NF3(ads) on dehydrated amorphous SiO2, 1.4 free OH per 100 Å², strained Si exposed, adsorbed without dissociation, 0.69/nm² / r2SCAN+rVV10 (remark: this method missed its lab check; one small patch, and a learned potential made the glass; the surface is metastable, as it has a lower form; at best metastable, as a reacted form is lower in r2SCAN+rVV10) / binding energy to the surface (negative if bound): -0.36 eV